PBEsol ΔSCF on r2SCAN geometries run on α-quartz SiO2 (P3221), Al on Si's site next to interstitial H, charge 0, atom: O with 1 Si at 1.59 Å and 1 Al at 1.69 Å, 1.7 Å from the defect (remark: such values missed their lab check) finished: core-level O 1s binding-energy shift (relative to the perfect crystal) = -1.12 eV
r2SCAN ΔSCF run on glassy InGaZnO4, O atom (neighbours Ga at 1.87 Å (which has 4 O), Ga at 1.92 Å (3 O), In at 2.32 Å (6 O); 2.63 Å from the defect) at interstitial H (charge -1; as H on metal; nearest metals Ga at 1.6 Å, Zn at 2.0 Å, Ga at 2.8 Å, In at 3.0 Å and Ga at 3.3 Å) (remark: not checked against measurements; a learned potential made the glass; usually not the lowest form at this charge; includes a lasting rearrangement of the glass; without the cell's charged background, about 0.2 eV higher per unit of positive charge) finished: core-level O 1s binding-energy shift (relative to its element's mean in the defect-free film) = 0.68 eV
r2SCAN ΔSCF on r2SCAN+rVV10 geometries run on 0.25 ML O(hcp)/Ru(0001)-(2×2), O atom (bonded to Ru) of intact adsorbed RuO4, coverage 0.99 × 10¹⁴ cm⁻² (remark: not checked against measurements; partly dissociated, with a bond stretched by over 18%; at best metastable, as a reacted form is lower) finished: core-level O 1s binding-energy shift (relative to O bonded to Ru in gaseous RuO4, after adding the adsorbate-free surface's work function) = -4.46 eV, initial-state part of the O 1s shift (relative to O bonded to Ru in gaseous RuO4, after adding the adsorbate-free surface's work function) = -1.06 eV, final-state (screening) part of the O 1s shift (relative to O bonded to Ru in gaseous RuO4, after adding the adsorbate-free surface's work function) = -3.40 eV
LAK ΔSCF on r2SCAN geometries run on amorphous HfO2 and amorphous SiO2 between TiN(001) electrodes with 1.7 more O per nm², O atom (bonded to 4 Hf at 2.09 to 2.58 Å; 2.4 Å from the defect's centre; 4.0 Å into the amorphous HfO2 from the electrode's outer plane) at an O vacancy (4.5 Å into the amorphous HfO2 from the electrode's outer plane) in a stack (remark: atoms' shifts narrowly missed their lab check; one small model of the interface; a lower structure may be missing) finished: core-level O 1s binding-energy shift (relative to the same atom without the defect) = -0.08 eV
HSE06 ΔSCF on HSE06+D3(BJ) geometries run on monolayer MoS2 capped with amorphous Al2O3, O atom (bonded to 2 Al at 1.71 to 1.87 Å with an angle of 90°; 0.0 Å from the defect's centre; 1.3 Å into the amorphous Al2O3 from the interface) at an O dangling bond (backed by one Al) (charge -1; 1.3 Å into the amorphous Al2O3 from the interface) in a stack (remark: atoms' shifts narrowly missed their lab check; one small model of the interface) finished: core-level O 1s binding-energy shift (relative to the mean line inside the amorphous Al2O3 without the defect) = -2.52 eV
r2SCAN ΔSCF run on bixbyite indium sesquioxide (#206), titanium atom occupying an indium lattice site, charge +1, on the In site with 6 O at 2.13 to 2.23 Å, atom: O with 1 Ti at 1.97 Å and 3 In at 2.22 to 2.32 Å, 2.0 Å from the defect (remark: such values missed their lab check) finished: core-level O 1s binding-energy shift (relative to the perfect crystal) = 0.41 eV, initial-state part of the O 1s shift (relative to the perfect crystal) = 0.55 eV, final-state (screening) part of the O 1s shift (relative to the perfect crystal) = -0.14 eV
LAK ΔSCF on r2SCAN geometries run on amorphous In-Ga-Zn oxide (In:Ga:Zn = 10:1:1), O atom (of a hydroxyl; neighbours Ga at 1.99 Å (which has 5 O), In at 2.23 Å (4 O), In at 2.33 Å (6 O); H at 1.033 Å; 1.03 Å from the defect) at an O vacancy holding two H (charge +2; as one H on metal and a hydroxyl; the missing O was bonded to 3 In and 1 Zn; nearest metals In at 1.9 Å, In at 2.3 Å, Zn at 2.6 Å, In at 2.8 Å and In at 3.4 Å) (remark: a learned potential made the glass; without the cell's charged background, about 0.2 eV higher per unit of positive charge) finished: core-level O 1s binding-energy shift (relative to its element's mean in the defect-free film) = 1.40 eV
r2SCAN ΔSCF run on α-aluminium oxide (#167), hafnium atom occupying an aluminum lattice site neighboring the hydrogen interstitial, charge 0, atom: O with 3 Al at 1.85 to 1.94 Å and 1 Hf at 2.01 Å, 2.0 Å from the defect (remark: such values missed their lab check) finished: core-level O 1s binding-energy shift (relative to the perfect crystal) = 0.02 eV, initial-state part of the O 1s shift (relative to the perfect crystal) = 0.22 eV, final-state (screening) part of the O 1s shift (relative to the perfect crystal) = -0.20 eV
LAK ΔSCF on r2SCAN geometries run on amorphous In-Ga-Zn oxide (In:Ga:Zn = 3:1:2), O atom (of those within 4 Å) whose 1s level changes most at an O vacancy (charge +2) (remark: not checked against measurements; a learned potential made the glass; without the cell's charged background, about 0.2 eV higher per unit of positive charge; some sites include a lasting rearrangement of the glass) finished: core-level O 1s binding-energy shift (relative to its element's mean in the defect-free film, mean over 21 sites) = 0.40 eV, core-level O 1s binding-energy shift (relative to its element's mean in the defect-free film, lowest of 21 sites) = -0.46 eV, core-level O 1s binding-energy shift (relative to its element's mean in the defect-free film, highest of 21 sites) = 1.23 eV, core-level O 1s binding-energy shift (relative to its element's mean in the defect-free film, mean over the 3 sites where it's bonded to 2 In, 1 Ga and 1 Zn) = 0.48 eV, core-level O 1s binding-energy shift (relative to its element's mean in the defect-free film, mean over the 3 sites where it's bonded to 2 In and 2 Zn) = 0.53 eV, core-level O 1s binding-energy shift (relative to its element's mean in the defect-free film, mean over the 3 sites where it's bonded to 3 In) = -0.14 eV
HSE06 ΔSCF on r2SCAN geometries run on amorphous In-Ga-Zn oxide (In:Ga:Zn = 1:3:2), O atom (neighbours Ga at 1.82 Å (which has 4 O), Ga at 1.87 Å (5 O), Zn at 2.01 Å (5 O); 3.31 Å from the defect) at an O vacancy (charge +2; the missing O was bonded to 1 In, 1 Ga and 1 Zn; nearest metals In at 2.4 Å, Zn at 2.4 Å, Ga at 3.2 Å, Ga at 3.3 Å and In at 3.4 Å) (remark: not checked against measurements; a learned potential made the glass; includes a lasting rearrangement of the glass; without the cell's charged background, about 0.2 eV higher per unit of positive charge) finished: core-level O 1s binding-energy shift (relative to its element's mean in the defect-free film) = -0.53 eV
PBEsol ΔSCF on r2SCAN+rVV10 geometries run on Si(100)-(2×1) with every dimer capped by one OH and one H, the OH groups aligned on one side of the row, O atom (in C2H4O2; bonded to H and C) of reacted acetic acid (inserted into a surface Si-Si bond), coverage 0.85 × 10¹⁴ cm⁻² (remark: not checked against measurements; other products may be lower) finished: core-level O 1s binding-energy shift (relative to O bonded to H and C in gaseous AcOH) = -2.75 eV
r2SCAN ΔSCF run on β-gallia (#12), atom: O with 4 Ga at 1.87 to 2.08 Å (remark: such values missed their lab check) finished: core-level O 1s binding-energy shift (relative to the mean over O's sites in the perfect crystal) = 0.10 eV
r2SCAN ΔSCF run on 4H-carborundum, fluorine atom occupying a carbon lattice site neighboring the oxygen interstitial, 4H polytype, charge +1, on the C site with 4 Si at 1.89 Å, atom: O with 2 Si at 1.64 Å and 1 F at 2.07 Å, part of the defect (remark: such values missed their lab check) finished: core-level O 1s binding-energy shift (relative to O on C's site at charge +2) = -2.51 eV, initial-state part of the O 1s shift (relative to O on C's site at charge +2) = -3.45 eV, final-state (screening) part of the O 1s shift (relative to O on C's site at charge +2) = 0.94 eV
HSE06 ΔSCF on r2SCAN geometries run on non-crystalline In–Ga–Zn oxide with [In]:[Ga]:[Zn] = 5:1:6, O atom (of a hydroxyl; neighbours Zn at 2.08 Å (which has 4 O), Zn at 2.13 Å (5 O), Zn at 2.16 Å (5 O); H at 0.978 Å; 0.98 Å from the defect) at interstitial H (charge -1; as a hydroxyl; nearest metals Zn at 2.3 Å, Zn at 2.4 Å, Zn at 2.8 Å, Zn at 2.8 Å and In at 2.8 Å) (remark: a learned potential made the glass; it may ionize in a larger cell; metals trap two of the electrons, and in HSE06 such forms are almost never as stable as charge +1; includes a lasting rearrangement of the glass; without the cell's charged background, about 0.2 eV higher per unit of positive charge) finished: core-level O 1s binding-energy shift (relative to its element's mean in the defect-free film) = 0.78 eV
PBEsol ΔSCF on r2SCAN+rVV10 geometries run on hydroxylated monoclinic HfO2(-111), with 2.3 terminal OH and 2.3 bridging OH per nm², O atom (in C2H7OSi; bonded to H and Si, and to Hf of the surface) of the adsorbed product of the step O-SiMe2(NMe2)* + H2O → O-SiMe2(OH)* + HNMe2 (earlier: SiMe2(NMe2)2 binds at O-H and loses NMe2 as HNMe2), coverage 0.76 per nm² (remark: not checked against measurements; the product may have lower forms) finished: core-level O 1s binding-energy shift (relative to O bonded to 2 H in gaseous H2O) = -1.71 eV
r2SCAN ΔSCF on r2SCAN+rVV10 geometries run on bare Cu(111), O atom (bonded to 3 Cu of the surface) of the adsorbed product of the step RuO4 → RuO3* + O*, coverage 1.14 per nm² (remark: not checked against measurements; the product may have lower forms) finished: core-level O 1s binding-energy shift (relative to O bonded to Ru in gaseous RuO4, after adding the adsorbate-free surface's work function) = -5.78 eV, initial-state part of the O 1s shift (relative to O bonded to Ru in gaseous RuO4, after adding the adsorbate-free surface's work function) = -2.38 eV, final-state (screening) part of the O 1s shift (relative to O bonded to Ru in gaseous RuO4, after adding the adsorbate-free surface's work function) = -3.40 eV
HSE06 ΔSCF run on amorphous Al2O3/amorphous InGaZnO4 heterostructure, O atom (bonded to 1 Ga at 1.92 Å, 2 Zn at 1.99 to 2.17 Å and 1 In at 2.29 Å; 2.4 Å from the defect's centre; 5.0 Å into the amorphous InGaZnO4 from the interface) at an O vacancy (charge +2; 6.4 Å into the amorphous InGaZnO4 from the interface) in a stack (remark: atoms' shifts narrowly missed their lab check; one small model of the interface; includes a wider rearrangement of the stack; atoms move off their sites; the defect has rebonded away from its first site) finished: core-level O 1s binding-energy shift (relative to the same atom without the defect) = 1.20 eV
HSE06 ΔSCF on r2SCAN geometries run on non-crystalline In–Ga–Zn oxide with [In]:[Ga]:[Zn] = 2:1:1, O atom (of those within 4 Å) whose 1s level changes most at an O vacancy (charge 0) (remark: not checked against measurements; a learned potential made the glass; some sites may ionize in a larger cell; some sites include a lasting rearrangement of the glass) finished: core-level O 1s binding-energy shift (relative to its element's mean in the defect-free film, mean over 27 sites) = -0.09 eV, core-level O 1s binding-energy shift (relative to its element's mean in the defect-free film, lowest of 27 sites) = -0.75 eV, core-level O 1s binding-energy shift (relative to its element's mean in the defect-free film, highest of 27 sites) = 0.49 eV, scatter (1σ) of the core-level O 1s binding-energy shift (over 27 sites) = 0.35 eV, core-level O 1s binding-energy shift (relative to its element's mean in the defect-free film, mean over the 4 sites where it's bonded to 2 In and 1 Ga) = -0.13 eV, core-level O 1s binding-energy shift (relative to its element's mean in the defect-free film, mean over the 5 sites where it's bonded to 2 In, 1 Ga and 1 Zn) = 0.09 eV
r2SCAN ΔSCF on HSE06 geometries run on model 2 of the amorphous HfO2/amorphous SiO2 heterostructure, O atom (bonded to 2 Si at 1.65 to 1.68 Å and 1 Hf at 2.25 Å; 0.6 Å into the amorphous SiO2 from the interface) in a stack (remark: atoms' shifts narrowly missed their lab check; one small model of the interface; includes this model's interface dipole) finished: core-level O 1s binding-energy shift (relative to the mean line inside the amorphous HfO2) = 2.37 eV
HSE06 ΔSCF run on amorphous ZrO2/amorphous Al2O3 heterostructure, O atom (bonded to 2 Al at 1.77 to 1.83 Å and 1 Zr at 2.15 Å; 0.1 Å into the amorphous Al2O3 from the interface) in a stack (remark: atoms' shifts narrowly missed their lab check; one small model of the interface; includes this model's interface dipole) finished: core-level O 1s binding-energy shift (relative to the mean line inside the amorphous ZrO2) = 0.83 eV
LAK ΔSCF on r2SCAN geometries run on amorphous In-Ga-Zn oxide (In:Ga:Zn = 1:1:4), O atom (neighbours Ga at 1.86 Å (which has 4 O), Zn at 2.07 Å (4 O), Zn at 2.09 Å (4 O), In at 2.19 Å (5 O); 2.15 Å from the defect) at an O vacancy (charge 0; the missing O was bonded to 1 In, 1 Ga and 1 Zn; nearest metals In at 1.9 Å, Zn at 2.0 Å, Ga at 2.0 Å, Zn at 3.2 Å and Zn at 3.3 Å) (remark: not checked against measurements; a learned potential made the glass; it may ionize in a larger cell) finished: core-level O 1s binding-energy shift (relative to its element's mean in the defect-free film) = 0.38 eV
PBEsol ΔSCF on r2SCAN geometries run on TiN(001)/amorphous Al2O3/TiN(001) with an excess of 5.2 O atoms nm⁻², added O atom (bonded to 5 Ti at 2.06 to 2.25 Å; in the electrode's outer plane) at O on N's site (in the electrode's outer plane) in a stack (remark: atoms' shifts narrowly missed their lab check; one small model of the interface; the stack has a lower, rebuilt form; the shift's zero is unsure by a few tenths of an eV) finished: core-level O 1s binding-energy shift (relative to the mean line 3 to 5.5 Å from the metal in the amorphous Al2O3 without the defect) = -0.15 eV, initial-state part of the O 1s shift (relative to the mean line 3 to 5.5 Å from the metal in the amorphous Al2O3 without the defect) = 1.61 eV, final-state (screening) part of the O 1s shift (relative to the mean line 3 to 5.5 Å from the metal in the amorphous Al2O3 without the defect) = -1.76 eV